Calculated properties

Calculations on gaseous AsH2(NEtMe)⁻ (doublet, anion of: (ethylmethylamino)arsine) with ωB97X-D3(BJ) (remark: the ion is at best metastable) yield an energy of zero-point vibrations of 3.309 eV.